[an optimally tuned hybrid (PBE-based)] Dy3CuSiS7 [P63] (remark: 4f levels left out): offset of the lowest direct gap above the band gap, calculated with the optimally tuned hybrid = 0.24 eV, tuned fraction of short-range exact exchange = 29.5 %, spread of the Wannier function used for tuning = 2.61 Å²
[an optimally tuned hybrid (PBE-based)] calcium oxide (CaO): offset of the lowest direct gap above the band gap, calculated with the optimally tuned hybrid = 0.43 eV, tuned fraction of short-range exact exchange = 28.1 %, spread of the Wannier function used for tuning = 1.14 Å²
[an optimally tuned hybrid (PBE-based, with a spin-orbit correction)] Ag2SnTeS2 [Cmc21]: offset of the lowest direct gap above the band gap, calculated with the optimally tuned hybrid = 0.00 eV
[an optimally tuned hybrid (PBE-based, with a spin-orbit correction)] chalcopyrite GaAgS₂: offset of the lowest direct gap above the band gap, calculated with the optimally tuned hybrid = 0.00 eV
[an optimally tuned hybrid (PBE-based, with a spin-orbit correction)] perovskite ScYO₃: offset of the lowest direct gap above the band gap, calculated with the optimally tuned hybrid = 0.00 eV
[an optimally tuned hybrid (PBE-based, with a spin-orbit correction)] SiTe [Cmc21]: offset of the lowest direct gap above the band gap, calculated with the optimally tuned hybrid = 0.14 eV
[an optimally tuned hybrid (PBE-based, with a spin-orbit correction)] silver zinc gallium selenide (AgZn₂GaSe₄) [I4̄2m]: offset of the lowest direct gap above the band gap, calculated with the optimally tuned hybrid = 0.00 eV
[an optimally tuned hybrid (PBE-based, with a spin-orbit correction)] wurtzite-derived Mg₂SbN₃: offset of the lowest direct gap above the band gap, calculated with the optimally tuned hybrid = 0.00 eV